First-principles data

BaPbTi$_2$S$_6$ [P4/mmm, #123], (1+1) SL by GGA-PBEsol → bulk modulus B 85 GPa
NbCrB3 [C2/m], 2 + 2 superlattice by SevenNet-l3i5 (machine-learned potential) → bulk modulus B 285 GPa
Fe$_4$Co$_2$SiGe [P$\bar{4}$m2, #115], (1+1) SL by PET-OMat-S (machine-learned potential) → bulk modulus B 216 GPa
BaSrO$_2$ [P$\bar{6}$m2, #187], (3+3) SL by HSE → bulk modulus B 81 GPa